With r²SCAN+rVV10, we obtain for the band of the O-H stretch of OH bonded to Ga (one mode per cell) at the reacting site before the step O-AlCl2* + H2O → O-AlCl(OH)* + HCl (earlier: AlCl3 monomer binds at O-H and loses Cl as HCl) on amorphous InGaZnO4 with a surface OH density of 6.9 nm⁻² (simulation cell of 1.2 nm²) (remark: not checked against measurements; one small patch, and a learned potential made the glass) a per-cell infrared absorption intensity for light polarized normal to the surface of 9.1 km/mol. With r²SCAN+rVV10, we obtain for the band of the O-H stretch of hydrogen-bonded OH bonded to Si (one mode per cell) at the reacting site after the step O-HfCl(OH)2* + H2O → O-Hf(OH)3* + HCl (earlier: HfCl4 binds at O-H and loses Cl as HCl, then H2O replaces the grafted group's Cl with OH, releasing HCl (twice)) on SiO2(101) (α-cristobalite, 4.9 single silanols/nm²) (simulation cell of 1.6 nm²) (remark: not checked against measurements; the product may have lower forms) a per-cell infrared absorption intensity for light polarized normal to the surface of 190 km/mol. Calculations on the band of the symmetric Si-H stretch of SiH3 bonded to Si (one mode per cell) at the reacting site after the step SiH4(g) → SiH3* + H* (at the two atoms of one dimer (bare Si and bare Si)) on clean Si(001)-2×1 (2.4 nm² cell) with GGA-PBEsol (remark: not checked against measurements; the product may have lower forms) yield a per-cell infrared absorption intensity for light polarized normal to the surface of 15 km/mol.